| Formula | Symmetry | System | Method | Remark | Result |
|---|---|---|---|---|---|
| Sr4Bi3 | I-43d | neutral Sr vacancy, 28-atom cell | PBEsol | - | average displacement of first-nearest-neighbor atoms away from the defect site -0.092 Å; greatest distance moved by any host atom 0.476 Å |
| orthorhombic Cs₂Pd₃Se₄ | #69 | - | HSE06@PBE | - | calculated bandgap 1.80 eV |
| MgO | - | (001) film, about 10 Å thick, with Ni for the outermost Mg | PBEsol | - | calculated bandgap 0.00 eV |
| orthorhombic Zr₅TiN₆ | #47 | Hf-on-Zr substitution (Hf_Zr) (site 1 of 3), site fraction 1/10 | PBEsol | - | density of states within about 0.4 eV of the Fermi energy 0.346 states/eV per atom |
| B27 TiSi | - | (010) facet, t_film = 7.2 Å | PBE | doubtful: it includes the strain energy of another functional's geometry | specific surface energy 1.94 J/m2 |
| tetragonal LaAgSb₂ | #129 | (100) facet, t_film = 4.4 Å | PBEsol | - | specific surface energy 0.93 J/m2 |
| 3R-TaS2 | R3m | sheet, 2 layers | PBE+D3(BJ) | - | energy of cleavage 0.56 J/m2 |
| ordered Sc₂S₁.₅Se₁.₅ | - | neutral Se-on-S antisite defect (Se_S) (6-fold site) in a sheet, 20-atom host supercell | PBE | - | E_vac − E_VBM 6.42 eV |
| Ca2Cl3Br | P-6m2 | (11-20) surface, 11.8 Å film | PBE+D3(BJ) | - | electron affinity χ 2.01 eV |
| monoclinic Bi₂Sb₄Se₃Te₆ | #12 | isolated sheet, 1L | PBE+D3(BJ) | - | avg. NN distance rNN 2.986 Å; thickness t measured between outermost atomic centres 7.222 Å; length of lattice vector a 4.199 Å; b 21.84 Å |
| HgO | P3221 | N substituting for O, under -0.75% of biaxial strain in the (0001) plane, 1 in 12 | PBE+D3(BJ) | - | total spin magnetic moment of the cell 1 μB; maximum spin magnetic moment on a single atom 0.518 μB |
| rhombohedral Al₅PAs₃Sb | #160 | - | AM05 | - | calculated largest energy gap near the Fermi level 0.554 eV; calculated highest occupied to lowest unoccupied eigenvalue gap 0.554 eV |